Simulation summary

When RbSeO2F in P21/m, No. 11 is calculated with r2SCAN+rVV10, the net moment is 0.0 μB/atom.
We ran r2SCAN on Zr4Co7Ge6 in Im-3m, No. 229 and found that its net moment is 0.1 μB/atom.
We ran r2SCAN on ZrTaO4 in P21/c, No. 14 (remark: the magnetic order is undecided) and found that its net moment is 0.1 μB/atom.
We ran r2SCANh on KNbS5 in P21/c, No. 14 and found that its net moment is 0.0 μB/atom.
When CaAgZn in Pnma is calculated with r2SCAN, the net moment is 0.0 μB/atom.
When Fe5Ir3 in P4/mmm is calculated with r2SCAN, the net moment is 2.3 μB/atom.
When GeSeS in I212121, No. 24 is calculated with HSE06, the net moment is 0.0 μB/atom.
We ran r2SCAN on B3 aluminum antimonide and found that its net moment is 0.0 μB/atom.
We ran r2SCAN+rVV10 on K2PtTe2 in Cmc21, No. 36 and found that its net moment is 0.0 μB/atom.
We ran r2SCAN+rVV10 on Mg4Te3Se in Pmm2, No. 25 and found that its net moment is 0.0 μB/atom.
When CaZn2N2 in P-3m1, No. 164 is calculated with r2SCAN+rVV10, the net moment is 0.0 μB/atom.
We ran HSE06 on lutetium tellurate (Lu2TeO6) in P42/mnm, No. 136 and found that its net moment is 0.0 μB/atom.
When K6Pb2O5 in P-1, No. 2 is calculated with r2SCAN, the net moment is 0.0 μB/atom.
We ran r2SCAN on Pm3Er in P63/mmc, No. 194 (remark: 4f moments left out) and found that its net moment is 0.0 μB/atom.
When CaEuTbNbO6 in P-1, No. 2 is calculated with r2SCAN (remark: 4f moments left out), the net moment is 0.0 μB/atom.
When calcium cyanamide (CaCN2) in R-3m, No. 166 is calculated with optB86b-vdW, the net moment is 0.0 μB/atom.